Ta2NbMoC3 in R3m, rhombohedral by r2SCAN => lattice constant a 3.098 Å, lattice constant c 30.48 Å
SnS2 in C2/m by r2SCAN+D3(BJ) => lattice constant a 10.69 Å, lattice constant b 6.445 Å, lattice constant c 6.273 Å